Calculated properties

[mBEEF] AuI in C2/m, neutral missing iodine atom, 32-atom cell: calculated maximum bandgap in the neighbourhood of the Fermi energy = 1.115 eV, calculated E_LUMO − E_HOMO = 0.000 eV